LDA predicts that AlGaMn$_{2}$ in P4/mmm (remark: doubtful: it includes the strain energy of another functional's geometry) has a ΔH$_{f}$ of -0.1 eV per atom.
PBEsol predicts that AlPZr$_{3}$ in Cmcm has a mean atomic volume of 20 A^3/atom.